Computed values

| compound | symmetry | case | theory | remark | formation energy E$_f$ [eV] |
|---|---|---|---|---|---|
| GaAl$_3$PAs$_3$ | Pmm2 | neutral As vacancy (next to 4 Al), 32-atom cell, from the pure elements | DFT (r2SCAN) | - | 4.6 |
| SrYO | P-1 | neutral Sr vacancy (12-fold site), 36-atom cell, from the pure elements | DFT (LDA) | doubtful: it includes the strain energy of another functional's geometry | 1.7 |
| Pb$_2$STe | P$\bar{1}$ | neutral Pb vacancy (next to 3 S and 3 Te), 32-atom cell, from the pure elements | r²SCAN+rVV10+SOC | doubtful: it includes the strain energy of another functional's geometry | 1.8 |
| Ag12GaSn3 | P4/mmm | neutral Ag-on-Sn antisite (site 1 of 2), 32-atom cell, from the pure elements | r²SCAN+SOC | doubtful: it includes the strain energy of another functional's geometry | -0.1 |
| Nb$_3$Cu | P4/nmm | neutral Nb vacancy (next to 1 Cu and 13 Nb), 32-atom cell, Cu-rich | PET-OMat-S (machine-learned potential) | - | 2.8 |
| Ag$_2$Zn$_7$ | P$\bar{3}$1m | neutral Ag vacancy, 27-atom cell, Zn-rich | DFT (LDA) | doubtful: it includes the strain energy of another functional's geometry | 1.6 |
| BaIrPdO$_6$ | P312 | neutral H in an interstitial position, 27-atom cell, from the pure elements | r²SCAN+rVV10 | - | -1.1 |
| HfSnSSe3 | P3m1 | neutral Se vacancy (site 1 of 6), 36-atom cell, from the pure elements | PET-OMat-S+D3(BJ) (machine-learned potential) | - | 1.3 |
| Ba2MnZn2As2O2 | I4/mmm | neutral Zn vacancy, 36-atom cell, from the pure elements | DFT-PBEsol | - | 0.2 |
| Au$_3$Cu$_5$Sn$_8$ | P$\bar{3}$m1 | neutral Sn vacancy (site 4 of 4), 48-atom cell, from the pure elements | DFT-PBEsol | - | 1.5 |
| Pt5PdZn2 | Pbam | neutral Pt vacancy (site 2 of 3), 32-atom cell, from the pure elements | r²SCAN+SOC | - | 1.3 |
| VZn$_2$Ga | P4/mmm | neutral antisite vanadium on the Zn sublattice, 32-atom cell, from the pure elements | DFT (r2SCAN) | - | 0.4 |
| Y$_2$PtSi | Amm2 | neutral Si vacancy, 24-atom cell, from the pure elements | DFT-PBEsol | - | 1.9 |
| Sc6Si2Te3Se | P-1 | neutral Te vacancy (site 2 of 2), 36-atom cell, from the pure elements | hybrid DFT (HSE06) | doubtful: it includes the strain energy of another functional's geometry | 3.8 |
| SrLaSi3 | Cmcm | neutral Si vacancy (site 2 of 3), 30-atom cell, from the pure elements | BLYP | doubtful: it includes the strain energy of another functional's geometry | -0.8 |
| Pd$_3$Au$_{12}$In | P4/mmm | neutral Pd vacancy (site 2 of 2), 32-atom cell, from the pure elements | r²SCAN+SOC | doubtful: it includes the strain energy of another functional's geometry | 0.8 |
| Ba3Mg2Zn | P4/mmm | neutral Ba-on-Mg antisite, 24-atom cell, from the pure elements | r²SCAN+SOC | doubtful: it includes the strain energy of another functional's geometry | 0.5 |
| Y$_4$Ga$_3$Al | Pmm2 | neutral Xe in an interstitial position, 32-atom cell, from the pure elements | r²SCAN+rVV10 | - | 5.7 |
| In$_2$Al$_3$BAs$_6$ | Cm | neutral antisite Al on the In sublattice (site 2 of 2), 36-atom cell, from the pure elements | DFT (r2SCAN) | - | -0.6 |
| Sr$_3$Ag$_8$In$_3$ | C2/m | neutral Ag vacancy (6-fold site), 28-atom cell, from the pure elements | hybrid DFT (HSE06) | doubtful: it includes the strain energy of another functional's geometry | 0.4 |
| CaLa$_2$SbN | P4/mmm | neutral Ca vacancy, 30-atom cell, from the pure elements | DFT (r2SCAN) | - | 0.0 |
| Bi3SbS3Te3 | Cm | neutral Cu interstitial, 30-atom cell, from the pure elements | HSE06+D3(BJ) | doubtful: it includes the strain energy of another functional's geometry | 0.8 |
| NiTa2S6 | - | neutral S vacancy (next to 1 Ni and 2 Ta) in a sheet, 27-atom cell, from the pure elements | DFT (r2SCAN) | - | 2.4 |
| SnGeIn$_4$Se$_8$ | R3m | neutral In vacancy (4-fold site), 28-atom cell, from the pure elements | hybrid DFT (HSE06) | doubtful: it includes the strain energy of another functional's geometry | 0.2 |
| Ba$_2$TiNbO$_6$ | P4/mmm | neutral native Ti interstitial, 30-atom cell, from the pure elements | optB88-vdW | doubtful: it includes the strain energy of another functional's geometry | 5.5 |
| SnGe$_3$ | R3m | neutral Ge vacancy (site 3 of 6), 32-atom cell, Ge-rich | DFT (LDA) | doubtful: it includes the strain energy of another functional's geometry | 2.5 |
| La$_2$Ru$_5$Si$_4$ | Fmmm | neutral native Si interstitial, 33-atom cell, from the pure elements | hybrid DFT (HSE06) | doubtful: it includes the strain energy of another functional's geometry | 1.7 |
| B2 RhGa | Pm-3m | neutral Rh vacancy, 32-atom cell, Rh-rich | vdW-DF2 | doubtful: it includes the strain energy of another functional's geometry | -0.1 |
| Cd$_5$STe$_4$ | Cm | neutral Cu in an interstitial position, 30-atom cell, from the pure elements | SevenNet-l3i5+D3(BJ) (machine-learned potential) | - | 1.0 |
| GeSi$_3$C$_3$Sn | Pm | neutral Ge vacancy, 32-atom cell, from the pure elements | DFT (r2SCAN) | - | 1.4 |
| Sc$_2$ZrIr$_9$ | P4/mmm | neutral antisite Ir on the Sc sublattice, 24-atom cell, from the pure elements | hybrid DFT (HSE06) | doubtful: it includes the strain energy of another functional's geometry | 2.4 |
| BaMg$_3$Ga$_2$ | P$\bar{1}$ | neutral Mg vacancy (next to 4 Ga and 5 Mg), 36-atom cell, from the pure elements | PET-MAD-S 1.6 (machine-learned potential) | - | 1.2 |